DFT results

| formula | case | functional | remark | result |
|---|---|---|---|---|
| polar Pca2₁ phase of HfO₂ with 6.25 cat.% Sr and compensating vacancies on 3.12% of O sites, the Sr filling adjacent cation planes perpendicular to b in turn | stress-free, Hf30Sr2O62 cell, lowest unconstrained path found for polarization reversal in 32 formula units | r2SCAN+rVV10 | - | cell volume per cation at the saddle point 33.78 Å^3; calculated band gap Eg (at the transition state) 4.11 eV |
| Pbca-phase ZrO₂:Mo (Mo on 6.25% of cation sites) with compensating cation vacancies on 3.12% of cation sites | stress-free, one quasi-random Zr29Mo2O64 cell | r2SCAN+rVV10 | - | volume per cation 33.34 Å^3 |
| HfO₂:(V,N) in the polar Pca2₁ phase, 12.5% cation-site V and 6.25% anion-site N | stress-free, one quasi-random Hf28V4O60N4 cell | r2SCAN+rVV10 | - | volume per cation 33.24 Å^3; average anion off-centering along the polar direction, relative to the fluorite sites 0.183 Å |
| monoclinic (P21/c) Hf0.5Zr0.5O2 with Er on 6.25% of the cation sites and compensating vacancies on 1.56% of the O sites | clamped to the polar phase's (111) plane at 0% biaxial strain, in its own lowest orientation, one quasi-random Hf15Zr15Er2O63 cell | r2SCAN+rVV10 | the monoclinic phase is strongly distorted | volume per cation 35.37 Å^3; average biaxial film stress σf (compressive negative) 3.6 GPa |
| polar orthorhombic (Pca21) HfO2 with Gd on 12.5% of the cation sites and compensating vacancies on 3.12% of the O sites | (001) film at +2% biaxial strain, one quasi-random Hf28Gd4O62 cell | r2SCAN+rVV10 | - | volume per cation 35.03 Å^3; average anion off-centering along the polar direction, relative to the fluorite sites 0.232 Å; average biaxial film stress σf (compressive negative) 7.4 GPa |
| orthorhombic antipolar Hf₀.₅Zr₀.₅O₂ (space group No. 61, Pbca) containing gadolinium on 6.25% of its cation sites and charge-balancing oxygen vacancies on 1.56% of its O sites | clamped to the polar phase's (001) plane at -3% biaxial strain, in its own lowest orientation, one quasi-random Hf15Zr15Gd2O63 cell | r2SCAN+rVV10 | - | volume per cation 33.26 Å^3; average biaxial film stress σf (compressive negative) -3.8 GPa |
| wurtzite Ga0.75Sc0.25N with Gd on 8.33% of the cation sites | stress-free, one quasi-random Ga32Sc12Gd4N48 cell, lowest unconstrained path found for polarization reversal in 48 formula units | r2SCAN+rVV10 | 4f levels left out | cell volume per cation at the saddle point 25.43 Å^3; axial ratio c/a of the saddle-point configuration 1.557; calculated band gap Eg (at the transition state) 2.34 eV |
| ZrO₂ with the monoclinic P21/c structure, Ca acceptors on 3.12% of the cation sublattice, O-site vacancies (1.56%) providing charge compensation | clamped to the polar phase's (001) plane at +2% biaxial strain, in its own lowest orientation, one quasi-random Zr31CaO63 cell | r2SCAN+rVV10 | - | volume per cation 35.38 Å^3; average biaxial film stress σf (compressive negative) -0.1 GPa |
| P42/nmc Hf₀.₅Zr₀.₅O₂ containing 12.5 cation% Al, 6.25 cation% Ce and compensating vacancies on 3.12% of O sites | stress-free, one quasi-random Hf13Zr13Al4Ce2O62 cell | r2SCAN+rVV10 | the tetragonal cell is distorted, and is tetragonal only on average | volume per cation 33.46 Å^3 |
| t-phase Hf₀.₅Zr₀.₅O₂ (P42/nmc) with 6.25% Ga (cation-site basis) and 1.56% compensating O vacancies (O-site basis) | clamped to the polar phase's (001) plane at +1% biaxial strain, in its own lowest orientation, one quasi-random Hf15Zr15Ga2O63 cell | r2SCAN+rVV10 | the tetragonal cell is distorted, and is tetragonal only on average; the atoms moved further after the cell was relaxed, which leaves some stress | volume per cation 33.86 Å^3; average biaxial film stress σf (compressive negative) 2.3 GPa |
| Hf₀.₅Zr₀.₅O₂:(Ta,N) in the polar Pca2₁ phase, 3.12% cation-site Ta and 1.56% anion-site N | stress-free, one quasi-random Zr16Hf15TaO63N cell | r2SCAN+rVV10 | - | volume per cation 33.45 Å^3; average anion off-centering along the polar direction, relative to the fluorite sites 0.285 Å |
| zinc-blende-type Al₀.₇₅Sc₀.₂₅N alloyed with Gd at a cation fraction of 8.33% | stress-free, one quasi-random Al32Sc12Gd4N48 cell | r2SCAN+rVV10 | - | volume per cation 23.79 Å^3 |
| tetragonal (P42/nmc) ZrO2 with Ge on 6.25% of the cation sites, with the dopants filling adjacent cation planes in turn, normal to the polar phase's c axis | stress-free, Zr30Ge2O64 cell | r2SCAN+rVV10 | - | volume per cation 33.39 Å^3 |
| rock salt AlN with Hf on 8.33% of the cation sites and C on 8.33% of the anion sites | stress-free, one quasi-random Al44Hf4C4N44 cell | r2SCAN+rVV10 | - | volume per cation 17.40 Å^3 |
| La/Ta co-substituted Hf₀.₅Zr₀.₅O₂ (monoclinic, P21/c) with cation fractions of 6.25% and 6.25%, respectively | clamped to the polar phase's (001) plane at -2% biaxial strain, in its own lowest orientation, one quasi-random Hf14Zr14La2Ta2O64 cell | r2SCAN+rVV10 | - | volume per cation 34.49 Å^3; average biaxial film stress σf (compressive negative) -9.1 GPa |
| Mg-Ta co-doped wurtzite AlN with 33.3% Mg and 16.7% Ta on the cation sites | stress-free, one quasi-random Al24Mg16Ta8N48 cell | r2SCAN+rVV10 | - | volume per cation 23.22 Å^3; ratio of lattice constants c/a 1.523; average internal structural parameter u 0.3950 |
| wurtzite AlN with Ca on 33.3% of the cation sites and Ta on 16.7% of the cation sites | stress-free, one quasi-random Al24Ca16Ta8N48 cell | r2SCAN+rVV10 | - | volume per cation 25.88 Å^3; ratio of lattice constants c/a 1.491; average internal structural parameter u 0.3973 |
| wurtzite Zn₀.₆₇Mg₀.₃₃O alloyed with Sr at 8.33% of the cation sites | stress-free, one quasi-random Zn28Mg16Sr4O48 cell | r2SCAN+rVV10 | - | volume per cation 24.53 Å^3; ratio of lattice constants c/a 1.574; average internal structural parameter u 0.3873 |
| wurtzite GaN with Gd on 16.7% of the cation sites | (0001) film at -2% biaxial strain, one quasi-random Ga40Gd8N48 cell, uniform polarization reversal through the layered hexagonal structure | r2SCAN+rVV10 | 4f levels left out | cell volume per cation at the saddle point 25.39 Å^3; axial ratio c/a of the saddle-point configuration 1.749; calculated band gap Eg (at the transition state) 1.84 eV |
| tetragonal (P42/nmc) HfO2 with Y on 3.12% of the cation sites, Gd on 3.12% of the cation sites and compensating vacancies on 1.56% of the O sites | stress-free, one quasi-random Hf30YGdO63 cell | r2SCAN+rVV10 | - | volume per cation 33.16 Å^3 |
| wurtzite Al₀.₆₇Sc₀.₃₃N alloyed with La at 16.7% of the cation sites | (0001) film at -3% biaxial strain, one quasi-random Al24Sc16La8N48 cell, lowest unconstrained path found for polarization reversal in 48 formula units | r2SCAN+rVV10 | - | cell volume per cation at the saddle point 25.69 Å^3; axial ratio c/a of the saddle-point configuration 1.630; calculated band gap Eg (at the transition state) 2.65 eV |
| P42/nmc Hf₀.₅Zr₀.₅O₂ containing 3.12% uncompensated V_O per O site | clamped to the polar phase's (111) plane at 0% biaxial strain, in its own lowest orientation, one quasi-random Hf16Zr16O62 cell | r2SCAN+rVV10 | - | volume per cation 33.15 Å^3; average biaxial film stress σf (compressive negative) 0.0 GPa |
| wurtzite AlN with Y on 16.7% of the cation sites | (0001) film at -3% biaxial strain, one quasi-random Al40Y8N48 cell, lowest unconstrained path found for polarization reversal in 48 formula units | r2SCAN+rVV10 | - | cell volume per cation at the saddle point 22.53 Å^3; axial ratio c/a of the saddle-point configuration 1.701; calculated band gap Eg (at the transition state) 3.37 eV |
| wurtzite Zn₀.₆₇Mg₀.₃₃O with tin substituted on 2.08% of cation sites and a compensating cation-vacancy concentration of 2.08% of cation sites | stress-free, one quasi-random Zn30Mg16SnO48 cell, lowest unconstrained path found for polarization reversal in 48 formula units | r2SCAN+rVV10 | - | cell volume per cation at the saddle point 22.71 Å^3; axial ratio c/a of the saddle-point configuration 1.351; calculated band gap Eg (at the transition state) 2.15 eV |
| ZrO₂ + 25 at.% Ti (cation basis), orthorhombic Pbca, antipolar | stress-free, one quasi-random Zr24Ti8O64 cell | r2SCAN+rVV10 | - | volume per cation 32.17 Å^3 |
| In/Nb co-substituted Pca2₁ HfO₂ (In on 6.25% of cation sites, Nb on 6.25% of cation sites) | stress-free, one quasi-random Hf28In2Nb2O64 cell, lowest unconstrained path found for polarization reversal in 32 formula units | r2SCAN+rVV10 | - | cell volume per cation at the saddle point 32.86 Å^3; calculated band gap Eg (at the transition state) 3.47 eV |
| zinc blende GaN with Mg on 12.5% of the cation sites and Ti on 12.5% of the cation sites | stress-free, one quasi-random Ga36Mg6Ti6N48 cell | r2SCAN+rVV10 | - | volume per cation 23.18 Å^3 |
| wurtzite GaN with Sc on 25% of the cation sites | (0001) film at -1% biaxial strain, one quasi-random Ga36Sc12N48 cell | r2SCAN+rVV10 | - | volume per cation 23.73 Å^3; ratio of lattice constants c/a 1.620; average internal structural parameter u 0.3796; average biaxial film stress σf (compressive negative) -3.5 GPa |
| wurtzite AlN alloyed with In at 16.7% of the cation sites | (0001) film at +3% biaxial strain, one quasi-random Al40In8N48 cell, lowest unconstrained path found for polarization reversal in 48 formula units | r2SCAN+rVV10 | - | cell volume per cation at the saddle point 23.29 Å^3; axial ratio c/a of the saddle-point configuration 1.542; calculated band gap Eg (at the transition state) 2.83 eV |
| antipolar o-HfO₂ (Pbca) with 6.25% of cation sites occupied by Al and 6.25% by Ta | stress-free, one quasi-random Hf28Al2Ta2O64 cell | r2SCAN+rVV10 | - | volume per cation 32.32 Å^3 |
| t-phase ZrO₂ (P42/nmc) with 6.25% Gd (cation-site basis) and 1.56% compensating O vacancies (O-site basis) | clamped to the polar phase's (111) plane at +1% biaxial strain, in its own lowest orientation, one quasi-random Zr30Gd2O63 cell | r2SCAN+rVV10 | - | volume per cation 34.25 Å^3; average biaxial film stress σf (compressive negative) 2.6 GPa |
| Mg/Hf co-doped rocksalt Al₀.₆₇Sc₀.₃₃N with 2.08% Mg and 2.08% Hf on the cation sites | stress-free, one quasi-random Al30Sc16HfMgN48 cell | r2SCAN+rVV10 | - | volume per cation 18.94 Å^3 |